Calculated properties

1. gas-phase allyl/hydride exchange between CpMo(CO)2(C3H5) and GeH4, forming CpMo(CO)2H and GeH3CH2CHCH2: ωB97X-D3(BJ) distance between the newly bonded Mo and H atoms in the first product 1.67 Å, Mayer bond index for the Mo-H bond formed in the first product 0.80, Hirshfeld charge q(Mo) in the first product 0.36 e, Ge-C bond length in the second product (bond formed by the reaction) 1.96 Å, Ge-C Mayer BO (bond formed, product 2) 0.98, net charge on Ge in the second product from Hirshfeld population analysis 0.28 e
2. gas-phase reaction MoH2Cp2 + Si(OCH3)(OSiH3)3 → MoH(CH3O)Cp2 + SiH(OSiH3)3, second reactant: a molecular model of a methoxy group; surface modeled: silica: ωB97X-D3(BJ) r(Mo–H) of the reacting bond in the first reactant 1.67 Å, Mayer bond order of the reacting Mo-H bond in the first reactant 0.84, net charge on the Mo atom in reactant 1 by Hirshfeld partitioning 0.35 e, reacting Si-O bond distance in reactant 2 1.62 Å, Mayer bond order in reactant 2 of the Si–O bond involved in the reaction 1.24, q_Hirshfeld(Si) at the reaction site in reactant 2 0.6 e
3. transition state of the gas-phase insertion MoHCp(CO)3 + SiH2 → Mo(SiH3)Cp(CO)3, step 2 of 2 on the singlet surface: ωB97X-D3(BJ) interatomic distance R(Mo-H) for the bond cleaved during the reaction 2.23 Å, MBO of the Mo–H bond that breaks in the reaction 0.22, distance between the Mo and Si atoms that become bonded in the reaction 2.96 Å, Mayer bond order of the new Mo–Si bond made by the reaction 0.60, distance between the Si and H atoms that become bonded in the reaction 1.53 Å, Mayer bond order of the new Si–H bond made by the reaction 0.68